With PBEsol ΔSCF on r2SCAN+rVV10 geometries, we obtain for a surface Ga atom (bonded to 5 O; 1.8 Å below the surface's top heavy atom) of amorphous InGaZnO4 with 6.9 OH per nm² (remark: its lab check passed, but had no case like this; one small patch, and a learned potential made the glass; the surface is metastable, as it has a lower form; its calibration, in a metal, may not carry over) a core-level Ga 2p3/2 binding energy (from the vacuum level, calibrated to one measured line) of 1122.04 eV.